Simulation summary

Task: estimate the DFT (r2SCAN) result for the (011) face of orthorhombic BeSiAsP (space group I2_12_12_1, orthorhombic) (top layer half a layer of As, then Be).
Answer: mean specific surface energy 1.25 J/m2, empty surface state depth below E_C 0.36 eV and mean tensile surface stress τ (in-plane average) 3.0 N/m

Q: What does DFT (r2SCAN) give for the (001) face of tetragonal intermetallic CaPt2Al2 (space group I4/mmm, tetragonal) (top layer Ca, then Pt and, on the other side, top layer Pt, then 2 Al)?
A: The mean specific surface energy is 1.28 J/m2 and the mean tensile surface stress τ (in-plane average) is 0.4 N/m.

Q: What does DFT (r2SCAN) give for the (100) face of cubic intermetallic TaRu3 (space group Pm-3m, cubic) (top layer TaRu, then 2 Ru and, on the other side, top layer 2 Ru, then TaRu)?
A: The mean specific surface energy is 3.07 J/m2 and the mean tensile surface stress τ (in-plane average) is 3.8 N/m.

Q: What does DFT (r2SCAN) give for the (001) face of tetragonal intermetallic Sr5In3 (space group I4/mcm, tetragonal) (top layer In, then 2 Sr and, on the other side, top layer 2 Sr, then SrIn2)?
A: The mean specific surface energy is 0.49 J/m2 and the mean tensile surface stress τ (in-plane average) is -0.7 N/m.

Q: What does DFT (r2SCAN) give for the (11-20) surface of La3BeVS7 (space group P63) (ending in LaS2 over half a plane of S and La and, on the other side, ending in half a plane of S over La)?
A: The mean specific surface energy is 0.70 J/m2 and the mean tensile surface stress τ (in-plane average) is 0.2 N/m.

Q: What does DFT (r2SCAN) give for the (10-11) face of rhombohedral intermetallic CoNi3 (space group R-3m, rhombohedral) (top layer Ni, then Ni and Co and, on the other side, top layer Ni, then Co)?
A: The mean specific surface energy is 2.48 J/m2 and the mean tensile surface stress τ (in-plane average) is 2.0 N/m.

Task: estimate the DFT (r2SCAN) result for the (110) surface of VPd3 (space group Pm-3m) (ending in VPd over 2 Pd and, on the other side, ending in 2 Pd over VPd).
Answer: mean specific surface energy 1.89 J/m2 and mean tensile surface stress τ (in-plane average) 1.4 N/m

Task: estimate the DFT (r2SCAN) result for the (010) face of orthorhombic ordered Mg0.875Cd0.0625Zn0.0625O (space group Pmmm, orthorhombic) (top layer Mg3CdO4, then Mg4O4 and, on the other side, top layer Mg4O4, then Mg3ZnO4).
Answer: mean specific surface energy 0.92 J/m2, empty surface state depth below E_C 1.24 eV and mean tensile surface stress τ (in-plane average) 3.7 N/m

Q: What does DFT (r2SCAN) give for the (10-11) face of hexagonal intermetallic Nb2Mn3Ni (space group P6_3/mmc, hexagonal) (top layer 2 Mn, then Ni and, on the other side, top layer Nb, then NbMn)?
A: The mean specific surface energy is 2.34 J/m2 and the mean tensile surface stress τ (in-plane average) is 0.9 N/m.

Task: estimate the DFT (r2SCAN) result for the (100) face of tetragonal intermetallic NdCr4Al8 (space group I4/mmm, tetragonal) (top layer Al, then Al and 4 Cr and, on the other side, top layer NdAl4, then Al).
Answer: mean specific surface energy 1.46 J/m2 and mean tensile surface stress τ (in-plane average) 0.9 N/m

Task: estimate the DFT (r2SCAN) result for the (111) face of cubic intermetallic GdAl2 (space group Fd-3m, cubic) (top layer half a layer of Gd, then Al and, on the other side, top layer half a layer of Gd, then 3 Al).
Answer: mean specific surface energy 1.41 J/m2 and mean tensile surface stress τ (in-plane average) 1.3 N/m

Q: What does DFT (r2SCAN) give for the (10-11) surface of Sc4SbS3 (space group P63/mmc) (ending in Sb (out of ScSb) over Sc, Sc, S, S, ScS, ScSb, S, Sc (out of ScSb) and Sc and, on the other side, ending in Sb (out of ScSb) over Sc, Sc, S, ScS, ScSb, S, Sc (out of ScSb) and Sc)?
A: The mean specific surface energy is 0.95 J/m2 and the mean tensile surface stress τ (in-plane average) is 1.6 N/m.

Task: estimate the DFT (r2SCAN) result for the (0001) face of rhombohedral intermetallic Ca3Pt7Al2 (space group R-3m, rhombohedral) (top layer Pt, then Ca and, on the other side, top layer Ca, then 3 Pt).
Answer: mean specific surface energy 1.36 J/m2 and mean tensile surface stress τ (in-plane average) 1.6 N/m

Q: What does DFT (r2SCAN) give for the (10-11) surface of CePt2B (space group P6222) (ending in CePt over Pt and, on the other side, ending in Ce over CePt)?
A: The mean specific surface energy is 1.50 J/m2 and the mean tensile surface stress τ (in-plane average) is 1.7 N/m.

Task: estimate the r2SCAN+rVV10 result for the (211) face of cubic protactinium antimonide Pa3Sb4 (space group I-43d, cubic) (top layer half a layer of Sb, then Sb and Pa).
Answer: mean specific surface energy 1.21 J/m2 and mean tensile surface stress τ (in-plane average) 1.0 N/m

Task: estimate the DFT (r2SCAN) result for the (10-10) face of hexagonal intermetallic La3NiIr2Zn3 (space group P-62m, hexagonal) (top layer Ir, then La and, on the other side, top layer Zn, then LaNiZn).
Answer: mean specific surface energy 0.99 J/m2 and mean tensile surface stress τ (in-plane average) 0.5 N/m